Calculations on t-ZrO$_2$:Sr (P42/nmc) with 3.12% Sr on the cation sublattice and 1.56% charge-compensating V_O on the O sublattice (clamped to the polar phase's (111) plane at +3% biaxial strain, in its own lowest orientation, one quasi-random Zr31SrO63 cell) with PBEsol (remark: the same calculation in r2SCAN+rVV10 missed its lab check; the tetragonal cell is distorted, and is tetragonal only on average) yield a ΔE relative to the polar Pca2_1 film of -10.1 meV per formula unit.
With r2SCAN+rVV10, we obtain for tetraisopropoxohafnium adsorbed on a full inhibitor layer of aniline (bound by aniline → C6H6N* + ½ H2; 2.0 per nm²) on W (110), bare (1.48 nm² cell) (remark: not checked against measurements) an energy of molecular adsorption, with negative values meaning bound of -2.08 eV.
With LDA, we obtain for Mg-doped wurtzite ZnO with Mg on 50% of cation sites ((0001) film at 0% biaxial strain, one quasi-random Zn24Mg24O48 cell, single domain) (remark: not checked against measurements) an elastic constant C$_{11}$ of 210 GPa, an elastic constant C$_{12}$ of 123 GPa, an elastic constant C$_{13}$ of 111 GPa, an elastic constant C$_{33}$ of 188 GPa and an elastic constant C$_{44}$ of 45 GPa.
With harmonic transition-state theory on optB88-vdW//rev-vdW-DF2, we obtain for the breakdown of the acetylacetonate complex Al(N(CH$_3$)$_2$)2(acac) into Al(N(CH$_3$)$_2$)(acac) and N(CH$_3$)$_2$ (all adsorbed) on the aluminum/nickel-terminated (110) face of NiAl (acac: acetylacetonate) (remark: the same calculation in rev-vdW-DF2 missed its lab check on barriers) a log10 k$_f$(200 °C) in s⁻¹ of 9.9, a log10 k$_f$(300 °C) in s⁻¹ of 10.5, a log10 k$_f$(400 °C) in s⁻¹ of 10.9, a log10 of the reverse reaction rate per site in s⁻¹ at unit coverages and 300 °C of 9.1 and a log10 γ at 300 °C, γ = reaction probability per gas-surface collision of 0.0.
With harmonic transition-state theory on RPBE//rev-vdW-DF2, we obtain for the surface reaction CH$_3$CH$_2$CH$_2$C_ads → CH$_3$CH$_2$CHC_ads + H_ads on RhAl(110), Al/Rh termination a log10 k$_f$(200 °C) in s⁻¹ of 4.8, a log10 k$_f$(300 °C) in s⁻¹ of 6.1, a log10 k$_f$(400 °C) in s⁻¹ of 7.0 and a log10 of the reverse reaction rate per site in s⁻¹ at unit coverages and 300 °C of 5.2.
Calculations on the aqueous cleavage of the Ge-Ge bond of GeH(GeH3)(OH)-GeH3 (a cluster model of germanium) by water (3 further explicit waters, in pure water, direct path with no adduct) with r2SCAN-D4/SMD//B3LYP-D4 (remark: this method missed its lab check; in ωB97M-V/SMD it lies below a neighboring minimum, so is no barrier from that side) yield a Gibbs free energy of the second transition state (H transfer) relative to the separated reactants at 25 °C of 113.4 kJ/mol.
Calculations on the reaction HfI4 → HfI3* + I* on Cu (111), bare (0.88 nm² cell) with r2SCAN+rVV10 (remark: this method missed its lab check on barriers) yield an E$_{TS}$ − E$_{IS}$, with the adsorbed state as initial state (IS) of 0.20 eV and an E$_{TS}$ relative to the separated reactants of -2.63 eV.
Calculations on EtOH adsorbed on TiN(111), with a full layer of O in the places of the next N (coverage 1.08 per nm², intact) with r2SCAN+rVV10 (remark: an idealized termination) yield a minimum O-Ti distance between adsorbate O and surface Ti of 2.18 Å and a maximum adsorption-induced C–O bond length change of 0.026 Å.
Calculations on the gas-phase protolysis Ni(CH2CHCH2)Cp + HCOOH → Ni(CH2CHCH2)(HCOO) + CpH with transition-state theory with Eckart tunneling on PBE0-D3(BJ)//ωB97X-D3(BJ) (remark: the same calculation in ωB97M-V missed its lab check on rates; part of the path wasn't followed, so the barrier may be higher) yield a log10 rate constant (cm3 molecule-1 s-1, 100 °C, high-P limit) of -21.6, a log10 rate constant (cm3 molecule-1 s-1, 200 °C, high-P limit) of -20.2, a log10 rate constant (cm3 molecule-1 s-1, 300 °C, high-P limit) of -19.2 and a log10 rate constant (cm3 molecule-1 s-1, 400 °C, high-P limit) of -18.5.
Calculations on gaseous CuCl(NMe3) (name: chloro(trimethylamine)copper) with ωB97M-V//ωB97X-D3(BJ) (remark: the ion is at best metastable) yield a Cu 4s character of the excess-electron orbital in the relaxed anion of 69 %, a Cl 3p character of the excess-electron orbital in the relaxed anion of 5 %, a residual weight of the relaxed anion's extra-electron orbital after projecting out the occupied free-atom shells of 17 % and a √⟨r²⟩ of the excess-electron orbital at the anion's equilibrium structure of 2.6 Å.
With harmonic transition-state theory on RPBE//rev-vdW-DF2, we obtain for Mo(NH)(OH)* + H* → Mo(NH)* + H$_2$O* on the Mo/N-terminated β-Mo$_2$N(001) surface (remark: probably too high; only an estimate, as no saddle converged) a log10 k$_{fwd}$ (s⁻¹ per site, unit coverages) at 200 °C of -11.9, a log10 k$_{fwd}$ (s⁻¹ per site, unit coverages) at 300 °C of -7.0 and a log10 k$_{fwd}$ (s⁻¹ per site, unit coverages) at 400 °C of -3.6.
With r2SCAN+rVV10, we obtain for P substituting for Si at the coincidence interface of Si-terminated CoSi2(111) with two sheets of graphene (substituting for Si 4.6 Å from the interface plane, one solute atom per 1.10 nm², matched at 3:7 surface cells, rotated by 10.9°, graphene strained by 0.1% and 0.1%) (remark: not checked against measurements; an idealized interface, with no sites tried inside the graphene) a ΔE$_{seg}$ from a substitutional site in bulk CoSi$_2$ (negative = attractive) of 0.00 eV.
Calculations on a C atom (in CH3Al; bonded to 3 H and Al) of reacted AlHMe2 (split into CH3Al (on Ir and O), H (on Ir) and CH3 (on O)) on Ir(111) surface with a 1/4 ML (2×2) oxygen overlayer in fcc hollow sites (coverage 0.98 per nm²) with r2SCAN ΔSCF on r2SCAN+rVV10 geometries (remark: not checked against measurements; other products may be lower) yield a core-level C 1s binding-energy shift (relative to C bonded to 3 H and Al in gaseous AlHMe2, after adding the adsorbate-free surface's work function) of -0.94 eV, an initial-state part of the C 1s shift (relative to C bonded to 3 H and Al in gaseous AlHMe2, after adding the adsorbate-free surface's work function) of 0.93 eV and a final-state (screening) part of the C 1s shift (relative to C bonded to 3 H and Al in gaseous AlHMe2, after adding the adsorbate-free surface's work function) of -1.87 eV.
With harmonic transition-state theory on RPBE//rev-vdW-DF2, we obtain for the reaction SiCl2N(CH3)2* → SiClN(CH3)2* + Cl* on Si-terminated TiSi(210) (axes b < c < a) a log10 k$_f$(200 °C) in s⁻¹ of 12.4, a log10 k$_f$(300 °C) in s⁻¹ of 12.5, a log10 k$_f$(400 °C) in s⁻¹ of 12.5 and a log10 of the reverse reaction rate per site in s⁻¹ at unit coverages and 300 °C of 9.1.
With r2SCAN, we obtain for an O atom (bonded to 1 In and 2 Ga; 3.80 Å from the defect) at interstitial H (charge +1; as a hydroxyl; nearest metals Ga at 2.4 Å, In at 2.6 Å, In at 2.9 Å, In at 2.9 Å and In at 3.1 Å) in amorphous 3:2:1 indium-gallium-zinc oxide (remark: not checked against measurements; a learned potential made the glass; includes a lasting rearrangement of the glass; without the cell's charged background, about 0.2 eV higher per unit of positive charge; with the core hole its sign may differ) an O 1s binding energy shift in the initial-state approximation, relative to the O mean in the pristine film of 0.16 eV and an O 1s binding energy shift without final-state effects, relative to the same atom in the absence of the defect of 0.10 eV.
With LAK on r2SCAN geometries, we obtain for an O atom (of a hydroxyl; neighbours Zn at 1.99 Å (which has 4 O), Zn at 2.05 Å (4 O), In at 2.50 Å (4 O); H at 0.974 Å; 0.97 Å from the defect) at interstitial H (charge -1; as a hydroxyl; nearest metals Zn at 2.5 Å, Zn at 2.5 Å, In at 2.6 Å, Ga at 2.7 Å and Ga at 2.9 Å) in amorphous InGaZnO$_4$ with a low mass density of 5.53 g cm⁻³ (remark: such values missed their lab check; a learned potential made the glass; metals trap two of the electrons, and in HSE06 such forms are almost never as stable as charge +1) a NQCC C_Q for ¹⁷O of -5.64 MHz and a η (EFG) of 0.30.
With ωB97M-V/SMD//B3LYP-D4 with 12 explicit outer waters, we obtain for the formation of the neutral complex [Fe(C$_2$O$_4$)(H$_2$O)$_4$] from [Fe(H$_2$O)$_6$]²⁺ and C$_2$O$_4$²⁻ with release of 2 H$_2$O in aqueous solution (ligand, in any protonation state: oxalate) (remark: this method missed its lab check; the method's mean absolute error on like measurements is 1.8 log units) a log10 of the stability constant at 25 °C of 6.3 and a standard Gibbs free energy of reaction at 25 °C of -35.8 kJ/mol.
With r2SCAN+rVV10, we obtain for trisilylamine adsorbed on bare C54-TiSi2(001) (coverage 0.64 per nm², intact) (remark: the thin slab distorts; the surface is metastable, as it has a lower form; at best metastable, as a reacted form is lower in r2SCAN+rVV10; a bond of the surface opens) a minimum Si-Ti distance between adsorbate Si and surface Ti of 2.63 Å, a minimum Si–Si bond length, adsorbate to surface of 2.46 Å, a minimum H-Ti distance between adsorbate H and surface Ti of 1.88 Å, a maximum adsorption-induced Si–H bond length change of 0.212 Å and a maximum adsorption-induced Si–N bond length change of 0.070 Å.
Calculations on a surface O atom (bonded to 2 Al, and to Al of the adsorbate; accepting an H bond from O; level with the adsorbate-free surface's top heavy atom) beside the adsorbed product of the step O-AlMe2* + O3 → O-AlMe(OOOMe)* (earlier: AlMe3 monomer binds at O-H and loses Me as CH4) on surface-hydroxylated (0001) α-Al$_2$O$_3$ (areal density of bridging OH = 15.3 nm⁻²) (coverage 0.73 per nm²) with r2SCAN ΔSCF on r2SCAN+rVV10 geometries (remark: its lab check passed, but had no case like this; the product may have lower forms) yield an O 1s core-level binding energy (CLBE, from the surface's pre-adsorption vacuum level, aligned to one measured peak) of 533.93 eV, an oxygen 1s core-electron binding energy shift (ΔCEBE) from the same level in the substrate of -0.31 eV, an O 1s initial-state shift vs. the substrate line of -0.65 eV and a core-hole screening contribution to the O 1s BE shift relative to the substrate signal of 0.34 eV.
Calculations on the complex formed by a B atom occupying a Si lattice site and an O atom occupying a N lattice site (B$_{Si}$–O$_{N}$) in beta-silicon nitride (charge -1, spin 1/2, on the N site with 3 Si at a mean 1.74 Å, about C1 symmetry, nucleus: Si with 4 N at 1.70 to 1.76 Å, 3.1 Å from the atom with the most spin) with DD-PBE0 on HSE06 geometries (remark: this charge is never the stable one; the isotropic part lacks core polarization) yield an isotropic ²⁹Si hyperfine parameter A$_{iso}$ of -132 MHz and a b(²⁹Si) (A∥ = a + 2b) of -5.67 MHz.
With ωB97M(2)//PBE0-D3(BJ), we obtain for the gas-phase reaction Mg(iPr-amd)2 + HF → MgF(iPr-amd) + HiPr-amd (iPr-amd: N,N'-diisopropylacetamidinato) (remark: not checked against measurements) an enthalpy change of the reaction at 298 K of -6.9 kJ/mol.
With r2SCAN+rVV10, we obtain for an interstitial O at the 180° domain wall on (010) in polar orthorhombic (Pca21) HfO2 (with the tetragonal pattern reversed and the polar layers in register, which is locally Pbca, charge -2, defect at (0, 0, 0.5) of the non-polar parent's cell, one defect per 53 Å² of wall, wall moving with oxygen crossing the cation plane) (remark: not checked against measurements) a clean-wall barrier for an equal wall area of 0.826 eV.
Calculations on an O atom (bonded to 4 In; 3.26 Å from the defect) at an O vacancy holding one H (charge +1; as H on metal; the missing O was bonded to 4 In; nearest metals In at 1.9 Å, In at 2.2 Å, In at 2.3 Å, In at 2.5 Å and In at 3.7 Å) in amorphous In$_2$O$_3$ with HSE06 on r2SCAN geometries (remark: such values missed their lab check; a learned potential made the glass; the sign means little, as η is near 1) yield a NQCC C_Q for ¹⁷O of -3.05 MHz.
With HSE06 on r2SCAN+rVV10 geometries, we obtain for monoclinic (P21/c) HfO2 with Y on 6.25% of the cation sites, Ti on 3.12% of the cation sites and compensating vacancies on 1.56% of the O sites (stress-free, one quasi-random Hf29Y2TiO63 cell) (remark: not checked against measurements) an E$_{HOMO}$ − E$_{HOMO}$(polar Pca2_1 phase), anion-aligned of 0.03 eV and a conduction-band offset relative to the polar Pca21 phase (anion-aligned) of 0.00 eV.